With r²SCAN, we obtain for AuCsF₆ in R-3m, rhombohedral an ion-clamped dielectric constant (r²SCAN) of 2.32.
With r²SCAN, we obtain for CuReO4 in I-4 an ion-clamped dielectric constant (r²SCAN) of 5.22.
Calculations on ZnMgSeS in P3m1, trigonal with r²SCAN yield an ion-clamped dielectric constant (r²SCAN) of 4.92.
Calculations on Li2PbZnO4 in I-4 with r²SCAN yield an ion-clamped dielectric constant (r²SCAN) of 4.39.
With r²SCAN, we obtain for BaZrTeO6 in P312 an ion-clamped dielectric constant (r²SCAN) of 3.38.
With r²SCAN, we obtain for gamma-Ca₃P₂O₈ an ion-clamped dielectric constant (r²SCAN) of 3.03.
With r²SCAN, we obtain for monoclinic YO₂H an ion-clamped dielectric constant (r²SCAN) of 3.50.
With r²SCAN, we obtain for BN in P6₃/mmc, hexagonal an ion-clamped dielectric constant (r²SCAN) of 3.61. When BN (P63/mmc) is measured, the electronic permittivity is 4.95 (hexagonal, along a).